DFT results

## CH3CH(CH3)CH3 adsorbed on the Al-terminated Al3Ta(110) surface
detailed balance with unit sticking on optB88-vdW//rev-vdW-DF2 results
remark: the same calculation in rev-vdW-DF2 missed its lab check on binding energies
log10 of the desorption rate constant in s⁻¹ (200 °C): 11.1
log10 of the desorption rate constant in s⁻¹ (300 °C): 11.7
log10 of the desorption rate constant in s⁻¹ (400 °C): 12.1

## Mo(110) slab with a p(2×1) array of O adatoms in threefold-coordinated hollows (½ monolayer), Cl atom (in Cl3MoO; bonded to Mo, and to Mo of the surface; one of 2 alike) of reacted MoOCl4 (split into Cl3MoO (on Mo and O) and Cl (on Mo)), adsorbed at an areal density of 0.89/nm²
r²SCAN+rVV10 results
remark: other products may be lower
bond length Cl-Mo: 2.45 Å
bond length Cl-Mo (to the surface): 2.58 Å
height above the adsorbate-free surface's top heavy atom: 1.4 Å

## ionizing collision of an electron with a free ReOF2 molecule producing ReOF + F⁺ + 2e
PBE0-D3(BJ)//ωB97X-D3(BJ) results
remark: not checked against measurements
thermochemical threshold energy at 0 K: 22.82 eV

## a-InGaZnO (In:Ga:Zn = 2:1:1), O atom (bonded to 2 In and 1 Zn; to 3 In and 1 Zn without the defect; 3.14 Å from the defect) at an O vacancy (charge 0; the missing O was bonded to 3 In and 1 Zn; nearest metals Zn at 1.8 Å, In at 1.9 Å, In at 2.1 Å, In at 2.2 Å and In at 3.6 Å)
r2SCAN results
remark: such values missed their lab check; a learned potential made the glass; includes a lasting rearrangement of the glass
quadrupole coupling C_Q of ¹⁷O: 4.65 MHz
field-gradient asymmetry η: 0.24

## isolated Nb⁰–Lu⁰ atom pair, lowest electronic state found, head-on collision, vs. center-of-mass energy
scalar-relativistic CCSD(T) results
remark: not checked against measurements; less sure, as one determinant describes the pair poorly
distance of closest approach (at 1 eV): 1.889 Å
distance of closest approach (at 3 eV): 1.793 Å
distance of closest approach (at 10 eV): 1.615 Å

## aqueous cleavage of the Si-Ge bond of Si(OSiH3)2(GeH3)-GeH3 (a cluster model of SiGe under its native oxide) by water, direct mechanism in pure water, no adduct, 3 extra explicit H2O
PBE0-D3(BJ)/SMD//B3LYP-D4 results
remark: this method missed its lab check; ωB97M-V's barriers for Ge and SiGe are far above those from measured etch rates
Gibbs energy barrier at 25 °C (largest rise from the reactants or any minimum reached first): 76.8 kJ/mol
log10 of the Eyring rate per bond in s⁻¹ (25 °C, in pure water): -0.7

## beta-Si3N4 (P63/m), B on Si's site next to a vacancy of N, charge -1, spin 1/2, on the N site with 3 Si at a mean 1.73 Å, about Cs symmetry, nucleus: N with 3 Si at 1.73 to 1.74 Å, 4.49 Å from the atom with the most spin, mean of 2 alike
HSE06 results
remark: this charge is never the stable one
net p spin on the atom (in its PAW sphere): 0.002 electrons

## gas-phase ion-pair formation e⁻ + Mo(iPrCp)2H2 → Mo(iPrCp)2H⁺ (rearranged) + H⁻ + e⁻
ωB97M-V//ωB97X-D3(BJ) results
remark: not checked against measurements; a ground state's spin is unsure
thermochemical threshold energy at 0 K: 7.81 eV

## amorphous gallium-zinc oxide (1:1 Ga:Zn), Zn atom (bonded to 3 O; 3.61 Å from the defect) at interstitial H (charge +1; as a hydroxyl; nearest metals Ga at 2.3 Å, Zn at 2.3 Å, Ga at 2.4 Å, Ga at 2.6 Å and Zn at 2.8 Å)
r2SCAN results
remark: such values missed their lab check; a learned potential made the glass
quadrupole coupling C_Q of ⁶⁷Zn: 42.8 MHz
field-gradient asymmetry η: 0.61

## dissociative electron attachment to gas-phase WOCl4(C2H4) yielding WCl4(C2H4)⁻ + O
B2GP-PLYP-D3(BJ)//ωB97X-D3(BJ) results
remark: not checked against measurements
thermochemical threshold energy at 0 K: 2.83 eV

## hydroxylated α-Al2O3(0001), with 15.3 bridging OH per nm², ordered monolayer of the aminosilane C12H29NSi (O-H* + R-SiMe2(NMe2) → O-SiMe2R* + HNMe2, R = octyl), 3.41 molecules per nm², 2 per cell
rev-vdW-DF2 results
remark: not checked against measurements
reaction energy per molecule (from the uncoated surface and the gas, negative if favourable): 0.08 eV
reaction energy per area (from the uncoated surface and the gas, negative if favourable): 0.3 eV/nm²

## bare CoSi2(111), ending in a Si-Co-Si trilayer, surface Co atom (bonded to 7 Si, and to I of the adsorbate; 0.5 Å below the adsorbate-free surface's top heavy atom; one of 2 alike) beside reacted SiH2I2 (split into SiH2 (on Co and Si) and 2 × I (on Co and Si)), coverage 0.91 per nm²
r²SCAN ΔSCF on r²SCAN+rVV10 geometries results
remark: its lab check passed, but had no case like this; other products may be lower
core-level Co 2p3/2 binding-energy shift (relative to the substrate's own line): -0.18 eV
initial-state part of the Co 2p3/2 shift (relative to the substrate's own line): -0.06 eV
final-state (screening) part of the Co 2p3/2 shift (relative to the substrate's own line): -0.12 eV

## wurtzite GaN co-doped with Mg (16.7% of cation sites) and Zr (16.7% of cation sites), fully relaxed, one Ga32Mg8Zr8N48 SQS, uniform switching through the layered hexagonal (P6_3/mmc) structure
r²SCAN+rVV10 results
volume per cation site (at the transition state): 23.44 Å³
c/a ratio (at the transition state): 1.340
theoretical band gap (at the transition state): 1.68 eV

## In2O3 (amorphous), In atom (bonded to 6 O at 2.07 to 2.37 Å), sample 2, generated by quenching, no defect introduced
HSE06 on r²SCAN geometries results
remark: such values missed their lab check, which had only other elements; a learned potential made the glass
quadrupole coupling C_Q of ¹¹⁵In: 126 MHz

## adsorbed Si(CH3)2 on W(110)
RPBE//rev-vdW-DF2 results
remark: the same calculation in rev-vdW-DF2 missed its lab check
formation energy (against CH4(g), SiH4(g) and H2(g)): 0.11 eV

## Ge(001)-(2×1):H, neutral Sn atom on Ge's site, slab model with a 1.28 nm² lateral cell
r²SCAN+rVV10 results
mean length of the Sn atom's bonds to the host (in the top atomic layer): 2.63 Å
mean length of the Sn atom's bonds to the host (in the second atomic layer): 2.61 Å
mean length of the Sn atom's bonds to the host (in the third atomic layer (between the dimer rows)): 2.60 Å
mean length of the Sn atom's bonds to the host (in the third atomic layer (under a dimer row)): 2.58 Å
mean length of the Sn atom's bonds to the host (in the fourth atomic layer (between the dimer rows)): 2.60 Å
mean length of the Sn atom's bonds to the host (in the fourth atomic layer (under a dimer row)): 2.56 Å

## O vacancy with one H inside, in amorphous InZnO (cation ratio In:Zn = 1:2), mean of the values at the individual sites
HISS results
remark: a learned potential made the glass; not checked against measurements; leaves out levels buried in the valence band, so may be too shallow; some of its traps are shallow in r2SCAN, and may ionise in a larger cell
filled Kohn-Sham defect level relative to the conduction band minimum (charge -1): -0.78 eV

## a-InGaZnO (In:Ga:Zn = 1:3:2), O atom (bonded to 2 In and 1 Ga at 1.90 to 2.14 Å), sample 2, generated by quenching, no defect introduced
r²SCAN with semicore states results
remark: such values missed their lab check; a learned potential made the glass
quadrupole coupling C_Q of ¹⁷O: 5.86 MHz

## polar orthorhombic (Pca21) Hf0.75Zr0.25O2 with La on 6.25% of the cation sites and compensating vacancies on 1.56% of the O sites, stress-free, one quasi-random Hf23Zr7La2O63 cell, single domain, axis 1 the long one and 3 along the polarization as counted from fluorite
r²SCAN+rVV10 results
remark: not checked against measurements
piezoelectric constant e33: -1.48 C/m²
piezoelectric constant e31: -1.57 C/m²
piezoelectric constant e32: -1.60 C/m²
piezoelectric constant e15: -0.28 C/m²
piezoelectric constant e24: 0.62 C/m²

## aluminum arsenide (F-43m), tensile loading in the [100] direction, uniaxial stress state
r2SCAN results
remark: not checked against measurements
engineering tensile strain at the peak stress: 35 %

## bare amorphous InGaZnO4, O atom (bonded to Ru, and to Zn of the surface) of intact adsorbed RuO4, coverage 0.86 per nm²
r²SCAN ΔSCF on r²SCAN+rVV10 geometries results
remark: its lab check passed, but had no case like this; one small patch, and a learned potential made the glass; less sure, as electrons probably drifted into a level that the hole pulls down
core-level O 1s binding energy (from the vacuum level of the adsorbate-free surface, calibrated to one measured line): 536.84 eV
core-level O 1s binding-energy shift (relative to the substrate's own line): 0.80 eV
final-state (screening) part of the O 1s shift (relative to the substrate's own line): -1.29 eV

## H atom loss from gaseous SiH2(CF3) to form SiH(CF3)
r²SCAN-D4//ωB97X-D3(BJ) results
remark: not checked against measurements
bond dissociation energy at 0 K: 3.10 eV

## thermal ALD process for NbSi2 with NbCl5 as the first precursor and SiH3CH3 as the second reactant on Si-terminated NbSi2(10-12), doses: 10 Pa for 2 s then 100 Pa for 10 s, with 5 s purges
a mean-field microkinetic model on RPBE//rev-vdW-DF2 (worse than guessing on published processes) results
remark: this model missed its lab check; some by-products' volatility is assumed; saturation is unsure, as dense layers rebuild the surface; no growth of NbSi2, with solid Nb6C5 favoured; that may be false, as this functional puts deposition too far uphill
net Nb growth per cycle (100 °C): 0.00 atoms/nm²
net Si growth per cycle (100 °C): 0.00 atoms/nm²

## gas-phase dissociation Co(acac)2 → Co(acac) + acac, acac: acetylacetonato
B2GP-PLYP-D3(BJ)//ωB97X-D3(BJ) results
remark: not checked against measurements; spin-contaminated; an electronic state is unsure
bond dissociation energy at 0 K: 5.14 eV